| Crystal | System | Theory | Remark | Result |
|---|---|---|---|---|
| Er5Si3/α-Ga2O3(0001) Schottky contact | - | r2SCAN | - | interfacial energy -4.49 J/m^2 |
| R3m InSe(0001) on Fd-3m Si(111) | - | r2SCAN+rVV10 with HSE06 band edges | - | hole barrier from the film into the substrate 0.88 eV; electron barrier from the substrate into the film 0.89 eV |
| Hf5Si3/Si(001) Schottky contact, with segregated F | - | r2SCAN | - | interfacial energy 0.28 J/m^2 |
| TbPO4(110)/Li2PdO2(011) interface | - | r2SCAN+rVV10 with HSE06 band edges | 4f levels left out | hole barrier from the film into the substrate -2.64 eV; electron barrier from the substrate into the film 2.02 eV |
| Fm-3m Co2FeSi(110) on P-43m Cu3VS4(110) | - | r2SCAN+rVV10 with HSE06 band edges | this method failed a lab check: a barrier's change between two metals on one substrate | electron injection barrier 0.81 eV; hole injection barrier 1.19 eV |
| a-Tb0.8Si0.2O1.6/GaN interface | - | r2SCAN with hybrid band edges | a learned potential made the glass; 4f levels left out | valence band discontinuity (barrier for holes) 0.971 eV |
| Cu2ZnGeSe4(101)/TlI(010) | - | r2SCAN+rVV10 | - | work of separation per unit area 0.40 J/m^2; minimum interfacial distance 2.59 Å; interface dipole Δ 1.21 eV |
| Cu2HgSiSe4(110)/ZnO(10-10) interface | - | r2SCAN+rVV10 with HSE06 band edges | - | hole barrier from the film into the substrate 1.88 eV; electron barrier from the substrate into the film 0.40 eV |
| a-Zr0.8Ca0.2O1.8/4H-SiC interface | - | dielectric-dependent PBE0 | a learned potential made the glass | calculated energy gap of the insulator 5.817 eV |
| P4/nmm LaOBr(001) on Im-3m W(100) | - | r2SCAN+rVV10 | this method missed its lab check | film ε∞,zz (z along the surface normal) 4.27 |
| GaAs(110)/AlInAs2(100) [zincblende (110)] interface, coincidence cell 3 | - | r2SCAN+rVV10 with dielectric-dependent hybrid r2SCAN band edges | this method missed its lab check | hole barrier from the film into the substrate 0.22 eV; electron barrier from the substrate into the film -0.02 eV |
| Sn_Si at the NiSi(212)/Si(001) interface | 1.69 x 10^14 cm^-2 | HSE06 | an idealized interface; the same calculation in r2SCAN failed its lab check | n-type Schottky barrier ΦBn 0.69 eV; hole Schottky barrier height 0.46 eV |
| rhombohedral Ga2O3(0001)/In2Ge2O7(010) interface | - | r2SCAN+rVV10 with HSE06 band edges | - | hole barrier from the film into the substrate 0.09 eV; electron barrier from the substrate into the film 0.85 eV |
| P42/mnm MoO2(101) on F-43m AlAs(110) | - | r2SCAN+rVV10 | - | minimum interfacial distance 1.74 Å; interface dipole Δ -1.40 eV |
| carbon in nickel at 650 K | - | r2SCAN | - | free energy change per solute atom on segregation from the bulk to grain boundaries -0.683 eV; E_seg,min -0.882 eV; excess volume per solute atom 7.166 Å3 |
| Ca3V2O8(100)/K2HgO2(110) | - | r2SCAN+rVV10 | - | work of separation per unit area 0.82 J/m^2; minimum interfacial distance 2.26 Å; interface dipole Δ 0.97 eV |